Simulation summary

Calculations on rhombohedral CaZnAsH in R-3m with MACE-MPA-0 (machine-learned potential) yield a heat of formation of -0.7 eV atom⁻¹.